Computed values

formula; theory; harmonic average of the effective mass of holes over crystal directions [m₀]; G_H [GPa]; E_VRH [GPa]; C11 [GPa]; C12 [GPa]
half-Heusler TiNiGe; PW91; 0.872; 81.29; 205.6; 236.5; 99.77